{"formula": "cleavage of the Si–Br bond in Si(SiH3)3–Br (a cluster model of halogen-etched silicon) by NH3 in aqueous solution", "case": "3 additional explicit water molecules, 1 M etchant, associative mechanism", "xc": "LC-ωPBE-D3(BJ)/SMD//B3LYP-D4", "remark": "this method missed its lab check", "Gibbs energy change ΔG for forming the prereaction complex from the separated reactants at 25 °C [kJ/mol]": 26.5, "Gibbs free energy of the first transition state (Si-N bond formation) relative to the separated reactants at 25 °C [kJ/mol]": 43.6, "G(adduct intermediate) − G(separated reactants) at 25 °C [kJ/mol]": -5.9, "free energy of the product complex with respect to the isolated reactants at 25 °C [kJ/mol]": 2.3}
{"formula": "gaseous ZnMe(NCMe)", "case": "name: (acetonitrile)(methyl)zinc", "xc": "ωB97M-V//ωB97X-D3(BJ)", "remark": "not checked against measurements", "adiabatic electron affinity (AEA) with the anion as a loose complex of fragments [eV]": 1.08}
{"formula": "a-InGaZnO (In:Ga:Zn = 1:1:2)", "case": "Ga atom (bonded to 4 O; 2.87 Å from the defect) at an O vacancy holding one H (charge -1; as H on metal; the missing O was bonded to 1 In, 1 Ga and 2 Zn; nearest metals Zn at 1.9 Å, Zn at 1.9 Å, In at 2.5 Å, Ga at 2.9 Å and In at 3.4 Å)", "xc": "r²SCAN", "remark": "not checked against measurements; a learned potential made the glass; it may ionize in a larger cell; metals trap two of the electrons, and in HSE06 such forms are almost never as stable as charge +1; includes a lasting rearrangement of the glass; without the cell's charged background, about 0.2 eV higher per unit of positive charge; with the core hole its sign may differ", "Ga 1s XPS binding energy shift (initial-state approximation) referenced to the mean of all Ga sites in the defect-free film [eV]": 0.11, "initial-state Ga 1s core-level binding energy shift relative to the same atom in the defect-free structure [eV]": 0.53}
{"formula": "YRh3Si2", "sg": "Imma, No. 74", "case": "r2SCAN-relaxed structure, c < a < b", "xc": "LAK + Boltzmann transport with a constant relaxation time", "remark": "the same calculation in r2SCAN missed its lab check on Hall coefficients for a constant mean free path; a component's sign depends on the scattering that is assumed; so anisotropic that a polycrystal's value can lie far from the mean", "ordinary RH (B ∥ a, B → 0, 295 K) [×10⁻¹⁰ m³/C]": 12.8, "ordinary RH (B ∥ b, B → 0, 295 K) [×10⁻¹⁰ m³/C]": 27.8, "low-field ordinary Hall coefficient RH at 295 K for B ∥ c [×10⁻¹⁰ m³/C]": 33.9, "ordinary Hall coefficient R0 in the weak-field limit at 295 K, averaged over directions (negative for electron-like carriers) [×10⁻¹⁰ m³/C]": 24.8}
{"formula": "polar orthorhombic Hf0.75Zr0.25O2 (space group Pca2₁)", "case": "zero external stress, one Hf24Zr8O64 SQS supercell, one domain, index 1 for the long axis and 3 for the polar axis, pointing along P relative to fluorite", "xc": "LDA", "remark": "not checked against measurements", "piezoelectric strain constant d33 [pm/V]": -2.7, "piezoelectric strain constant d31 [pm/V]": -1.2, "piezoelectric strain constant d32 [pm/V]": -2.0, "piezoelectric strain constant d15 [pm/V]": -1.7, "piezoelectric strain constant d24 [pm/V]": 7.7, "clamped-film piezoelectric coefficient d33,f along c [pm/V]": -3.89}
{"formula": "pristine AlN (10-10) facet", "case": "O atom (in ClMoO2; bonded to Mo) of reacted MoO2Cl2 (split into ClMoO2 (on Al and N) and Cl (on Al)), θ = 1.08 nm⁻²", "xc": "HSE06 ΔSCF on r2SCAN+rVV10 geometries", "remark": "not checked against measurements; other products may be lower", "O 1s core-electron binding energy shift (ΔCEBE) relative to O bound to Mo in an isolated MoO2Cl2 molecule [eV]": -3.18}
{"formula": "an O vacancy in amorphous In-Ga-Zn oxide (In:Ga:Zn = 1:3:2)", "case": "168-atom sample no. 7", "xc": "HSE06 + transition-state theory with r2SCAN prefactors", "remark": "a learned potential made the glass; not checked against measurements", "activation energy of the defect diffusion coefficient, charge +2, 100–400 °C [eV]": 1.33, "log10 of the frequency factor D0 for diffusion in cm²/s, charge +2, 100–400 °C": -1.3}
{"formula": "Si0.5Ge0.5(100)-(2×1), with one H on each dimer atom versus amorphous SiO2 with 4.1 OH per nm²", "case": "initial uptake of SiH4 with no inhibitor, at 10 Pa precursor", "xc": "transition-state theory on ωB97M-V//r2SCAN+rVV10 (no better than guessing on published processes)", "remark": "r2SCAN+rVV10 missed its lab check on sticking probabilities; first steps on ideal surfaces, not a film's selectivity; one patch of a glass that a learned potential made; the slab has a lower form; this approach missed its lab check on selectivity", "log10 of the uptake rate on H-terminated SiGe over that on SiO2 (400 °C)": -2.8, "log10 of the uptake rate on H-terminated SiGe over that on SiO2 (500 °C)": -2.3, "log10 of the uptake rate on H-terminated SiGe over that on SiO2 (600 °C)": -2.6}
{"formula": "clean Mo(110)", "case": "etch step NF3(g) → F (on 3 Mo) + NF2 (on 1 Mo) (NF3 breaking its N-F bond), surface unit cell of 1.12 nm²", "xc": "r2SCAN+rVV10", "zero-point correction to the activation barrier from the adsorbed state [eV]": -0.04, "zero-point vibrational energy correction to the TS energy, with separated reactants as the zero of energy [eV]": -0.05, "ZPVE correction to the adsorption energy before reaction [eV]": -0.01, "zero-point energy correction to the reaction energy, from separated reactants to product [eV]": -0.02}
{"formula": "acetone adsorbed on bare C54-TiSi2(001)", "case": "0.64 intact molecules per nm²", "xc": "optB88-vdW", "remark": "the thin slab distorts; the surface is metastable, as it has a lower form", "shortest interfacial O-Ti bond, adsorbate O to substrate Ti [Å]": 2.22}
{"formula": "m-ZrO2 (100) slab in vacuum (P21/c, 6 cation layers)", "case": "HF uptake: 2 per 28 Å² per face", "xc": "one-shot HSE06 on r2SCAN+rVV10 orbitals and geometries", "remark": "not checked against measurements; sensitive to the arrangement of H", "ionization energy shift with respect to the bare film (referenced to the bulk band edge, average of both faces) [eV]": 0.15}
{"formula": "a-InGaZnO (In:Ga:Zn = 4:1:1)", "case": "In atom (bonded to 6 O at 2.14 to 2.28 Å), quenched sample no. 2, free of defects", "xc": "r²SCAN", "remark": "such values missed their lab check, which had only other elements; a learned potential made the glass", "indium-115 quadrupolar coupling C_Q [MHz]": -157, "asymmetry parameter of the nuclear quadrupole interaction": 0.62}
{"formula": "reaction Pt(CH3)3(Cp)* → Pt(CH3)2(Cp)* + CH3* on Si-terminated PtSi(011) (axes b < a < c)", "xc": "rev-vdW-DF2", "Pt-C bond length in the transition state (breaking bond) [Å]": 2.32, "magnitude of the imaginary frequency at the transition state in the rigid-slab approximation [cm-1]": 322, "net QTAIM charge on the adsorbate in the transition state [e]": -0.29, "change in forward activation energy on including zero-point energy [eV]": -0.05}
{"formula": "beta-Si3N4", "case": "V_Si, charge 0, spin 1, about Cs symmetry, nucleus: Si with 4 N at 1.70 to 1.74 Å, 1.7 Å from the atom with the most spin, mean of 2 alike", "xc": "HSE06", "atomic spin population (Voronoi partitioning) [electrons]": 0.006, "integrated s spin density inside the atomic PAW sphere [electrons]": -0.004, "p-projected spin magnetization within the atom's PAW sphere [electrons]": -0.007, "atomic d spin population ρd (PAW sphere) [electrons]": 0.009}
{"formula": "process RhOI(g) + e⁻ → RhO(g) + I⁺(g) + 2e⁻", "xc": "ωB97M-V//ωB97X-D3(BJ)", "remark": "not checked against measurements; includes a large, rough spin-orbit shift", "thermodynamic threshold energy at 0 K [eV]": 12.44}
{"formula": "amorphous In-Zn-O with In:Zn = 2:1", "case": "In atom (neighbours O at 2.07, 2.07, 2.11, 2.16 and 2.36 Å; nearest metal Zn at 3.11 Å; 2.34 Å from the defect) at an O vacancy (charge +2; the missing O was bonded to 4 In; nearest metals In at 2.0 Å, In at 2.1 Å, In at 2.3 Å, In at 2.6 Å and In at 3.4 Å)", "xc": "r²SCAN", "remark": "such values missed their lab check, which had only other elements; a learned potential made the glass", "indium-115 quadrupolar coupling C_Q [MHz]": -197, "asymmetry parameter of the nuclear quadrupole interaction": 0.54}
{"formula": "HBr on bare NiSi(010), Miller indices referred to the Pnma cell with b as the short axis", "case": "coverage 0.89 per nm², reacted: split into Br (on Si) and H (on Si), 1 Br-H bond opened", "xc": "vdW-DF2", "remark": "not checked against measurements; the thin slab distorts; the surface is metastable, as it has a lower form; other products may be lower", "E_ads for reactive adsorption from the gas phase (negative if exothermic) [eV]": -1.81}
{"formula": "amorphous In-Ga-O with In:Ga = 1:1", "case": "In atom (with a share of the trapped electrons; neighbours O at 2.10, 2.17, 2.40 and 2.64 Å; nearest metal In at 3.02 Å; 4.35 Å from the defect) at interstitial H (charge -1; as a hydroxyl; nearest metals Ga at 2.4 Å, Ga at 2.4 Å, Ga at 2.6 Å, In at 2.9 Å and In at 3.1 Å)", "xc": "r²SCAN", "remark": "not checked against measurements; a learned potential made the glass; it may ionize in a larger cell; metals trap two of the electrons, and in HSE06 such forms are almost never as stable as charge +1; includes a lasting rearrangement of the glass; without the cell's charged background, about 0.2 eV higher per unit of positive charge; with the core hole its sign may differ", "In 1s XPS binding energy shift (initial-state approximation) referenced to the mean of all In sites in the defect-free film [eV]": 0.26, "initial-state In 1s core-level binding energy shift relative to the same atom in the defect-free structure [eV]": 0.03}
{"formula": "homogeneous gas reaction in which SiHCl3 and AlH(CH3)2 swap ligands to yield SiH2Cl2 and Al(CH3)2Cl", "xc": "ωB97M-V//ωB97X-D3(BJ)", "remark": "not checked against measurements", "ΔH_rxn at 298 K [kJ/mol]": -77.6, "reaction Gibbs energy ΔrG at 100 °C and 1 bar [kJ/mol]": -79.4, "reaction Gibbs energy ΔrG at 200 °C and 1 bar [kJ/mol]": -79.7, "reaction Gibbs energy ΔrG at 300 °C and 1 bar [kJ/mol]": -80.0, "reaction Gibbs energy ΔrG at 400 °C and 1 bar [kJ/mol]": -80.2}
{"formula": "3-hexyne adsorbed on Si(100)-(2×1), with one OH and one H on each dimer, and every OH on the same side of the row", "case": "0.85 intact molecules per nm²", "xc": "RPBE-D3//r2SCAN+rVV10", "remark": "not checked against measurements; at best metastable, as a reacted form is lower in r2SCAN+rVV10", "binding energy to the surface (negative if bound) [eV]": -0.60}
{"formula": "elementary step Al(N(CH3)2)2Cl* → Al(N(CH3)2)2* + Cl* over the Al–Ni-terminated (110) surface of NiAl", "xc": "harmonic transition-state theory on r2SCAN+rVV10//rev-vdW-DF2", "remark": "the same calculation in rev-vdW-DF2 missed its lab check on barriers; the saddle has no imaginary mode on a rigid slab", "log10 of the forward rate constant in s⁻¹ at 200 °C": 5.4, "log10 of the forward rate constant in s⁻¹ at 300 °C": 7.0, "log10 of the forward rate constant in s⁻¹ at 400 °C": 8.1, "log10(k_rev/s⁻¹) at 300 °C, per site at unit coverages": 11.6, "log10 γ at 300 °C, γ = reaction probability per gas-surface collision": 0.0}
{"formula": "TaSi2", "sg": "P6222, No. 180", "measured": "formation enthalpy -119.3 kJ/mol (hexagonal)", "xc": "r2SCAN+rVV10 on rescaled r2SCAN geometries", "formation energy [eV atom⁻¹]": -0.5}
{"formula": "wurtzite-type GaN with lanthanum substituted on 16.7% of the cation sites", "case": "σ = 0, single SQS configuration, Ga40La8N48", "xc": "PBEsol", "remark": "the same calculation in r2SCAN+rVV10 missed its lab check", "high-frequency relative permittivity ε∞ perpendicular to c": 6.81, "electronic dielectric constant along [0001]": 6.91}
{"formula": "pristine Ru(0001) compared to a-HfO2 with a surface OH density of 6.7 per nm²", "case": "initial uptake of bis(ethylcyclopentadienyl)ruthenium after the inhibitor trimethoxy(propyl)silane (100 Pa; a layer with a one-molecule gap in each cell wherever it stays), at 10 Pa precursor", "xc": "transition-state theory on optB88-vdW//r2SCAN+rVV10 (no better than guessing on published processes)", "remark": "r2SCAN+rVV10 missed its lab check on sticking probabilities; first steps on ideal surfaces, not a film's selectivity; one patch of a glass that a learned potential made; this approach missed its lab check on selectivity", "log10 of the ratio of the uptake rate on Ru(0001) to that on HfO2 at 150 °C": 30.9}
{"formula": "an O vacancy holding one H in amorphous In-Ga oxide (In:Ga = 1:5)", "case": "charge -1, with H bonded to Ga at 1.52 Å, and 2.63 Å from the nearest O", "xc": "r²SCAN", "remark": "a learned potential made the glass; this method's wavenumbers just missed their lab check", "highest-frequency H vibrational mode (harmonic) [cm-1]": 2092, "Bader charge of H [e]": -0.37}
{"formula": "clean W(110)", "case": "reaction HfCp(NMe2)3 → Hf(C5H5)(NMe2)2* + NMe2* (HfCp(NMe2)3 = (cyclopentadienyl)tris(dimethylamido)hafnium) at a full inhibitor layer of (dimethylamino)trimethylsilane (bound by SiMe3(NMe2) → SiC5H14N* + ½ H2; 2.0 per nm²), 1.48 nm² surface unit cell", "xc": "rev-vdW-DF2//r2SCAN+rVV10", "remark": "not checked against measurements; from a constrained structure, not a true saddle; the inhibitors move aside, over an unknown barrier", "transition-state energy relative to the separated reactants [eV]": 2.39, "activation barrier from the adsorbed state [eV]": 2.99, "ΔETS, inhibited minus uninhibited surface, each at its best site [eV]": 4.77}
{"formula": "WSi2", "sg": "I4/mmm", "case": "randomly placed W atoms on Si sites, 5.8 per 100 lattice sites, or 9% of the Si sites", "xc": "r2SCAN on PBEsol geometries", "approx. W share of PDOS(EF) [%]": 86, "approx. Si share of PDOS(EF) [%]": 14}
{"formula": "gaseous CF3CHF", "case": "name: 1,2,2,2-tetrafluoroethyl radical", "xc": "r2SCAN-D4//ωB97X-D3(BJ)", "remark": "not checked against measurements", "vertical ionization potential [eV]": 10.37, "EA (vertical) [eV]": 0.41, "vertical electron detachment energy of the anion [eV]": 2.09}
{"formula": "bond scission of adsorbed CH2C(CH2)N that gives CH2CN* and CH2* on the Si-terminated (111) surface of NiSi2", "xc": "optB88-vdW//rev-vdW-DF2", "remark": "the same calculation in rev-vdW-DF2 missed its lab check", "energy barrier for the surface reaction from the adsorbed initial state [eV]": 1.89}
{"formula": "Ru", "sg": "P63/mmc", "case": "V on Ru's site at the coherent twin boundary on (10-12)", "xc": "r²SCAN", "net Bader charge on V at the tighter of the fault-plane sites [e]": 1.14, "first-neighbour distance of V at the tighter site in the fault plane [Å]": 2.483, "net atomic charge of V from Bader analysis, far from the fault [e]": 1.17, "distance between V and its closest neighboring atom, far from the fault [Å]": 2.619, "relaxation volume at a bulk-like site far from the fault plane [Å^3]": -0.4}
{"formula": "wurtzite AlN alloyed with In and La at 8.33% and 8.33% of the cation sites, respectively", "case": "σ = 0, single SQS configuration, Al40In4La4N48", "xc": "PBEsol", "remark": "the same calculation in r2SCAN+rVV10 missed its lab check", "kt^2 [%]": 6.7}
{"formula": "β-Ga2O3", "sg": "C2/m", "case": "interstitial Ga, net spin 1 μB at charge +2 and 0 μB at charge +1", "xc": "HSE06", "remark": "one charge is never the lowest (negative U); from an extrapolated curve; such values missed their lab check", "E(q = +1, Req of q = +2) − E(q = +1, Req of q = +1) [eV]": 0.94, "Huang–Rhys S of the final charge state +1 after a vertical transition at the geometry of charge state +2": 23}